With r2SCAN, we obtain for Cᵢ in Zr₃MgN (Pm3̄m) an E_b of one added C atom of 1.21 eV, a relaxation volume Ω_rel of an interstitial carbon atom of 4.6 Å^3 and a ΔM_tot of the cell on adding one C atom of 0.00 μ_B.
Calculations on Cᵢ in Ir₂Co₁₃ (P1̄) with r2SCAN yield an E_b of one added C atom of -1.45 eV, a relaxation volume Ω_rel of an interstitial carbon atom of 3.7 Å^3 and a ΔM_tot of the cell on adding one C atom of -2.83 μ_B.
With r2SCAN, we obtain for interstitial C in ZnBeGe2N4 (I-4) (remark: with the framework broken) an E_b of one added C atom of -5.06 eV.
With r2SCAN, we obtain for Cᵢ in AlTa₃C (Cmcm) an E_b of one added C atom of -0.33 eV, a relaxation volume Ω_rel of an interstitial carbon atom of 8.2 Å^3 and a ΔM_tot of the cell on adding one C atom of 0.00 μ_B.
Calculations on interstitial C in YB4 (P4/mbm) with r2SCAN yield an E_b of one added C atom of -3.12 eV, a relaxation volume Ω_rel of an interstitial carbon atom of 6.4 Å^3 and a ΔM_tot of the cell on adding one C atom of 0.00 μ_B.
With r2SCAN, we obtain for Cᵢ in Pd₄Ge (P1̄) an E_b of one added C atom of -2.08 eV, a relaxation volume Ω_rel of an interstitial carbon atom of 12.2 Å^3 and a ΔM_tot of the cell on adding one C atom of 0.00 μ_B.
With r2SCAN, we obtain for interstitial C in Mg3BN3 (P63/mmc) an E_b of one added C atom of -3.95 eV, a relaxation volume Ω_rel of an interstitial carbon atom of 13.5 Å^3 and a ΔM_tot of the cell on adding one C atom of 2 μ_B.
Calculations on Cᵢ in Al₅Ni₂Ho (Immm) with r2SCAN (remark: 4f moments left out) yield an E_b of one added C atom of -1.50 eV, a relaxation volume Ω_rel of an interstitial carbon atom of 2.8 Å^3 and a ΔM_tot of the cell on adding one C atom of 0.00 μ_B.